First-principles data

At the r²SCAN+rVV10 level, the (101) surface of CsTbTeI2 (space group Pnma) (against: Si) (remark: 4f levels left out) shows a semilocal ionisation energy of 5.36 eV and a semilocal electron affinity of 3.04 eV.